DFT results

[r²SCAN+rVV10] SnPt2S2Se4 (space group C2, #5) (remark: doubtful): electron effective mass = 0.70 m_e
[BEEF-vdW] Ra2YAsO6 (space group Fm-3m, #225) (remark: doubtful): electron effective mass = 0.42 m_e
[r²SCAN] GaB2N2P (space group I-4m2, #119) (remark: doubtful): electron effective mass = 0.47 m_e
[r²SCAN] MgHgS2 (space group Cm, #8): electron effective mass = 0.20 m_e
[r²SCAN] SnGe4Si (space group Imm2, #44) (remark: doubtful: the gap is so narrow that the bands may be inverted): electron effective mass = 0.02 m_e
[PBEsol+U] LiVS3 (space group Cm, #8) (remark: doubtful): electron effective mass = 1.56 m_e
[LDA] BaSrLaTaO6 (space group R3, #146): electron effective mass = 0.80 m_e
[LAK] LiAgGa2S4 (space group I-42m, #121): electron effective mass = 0.28 m_e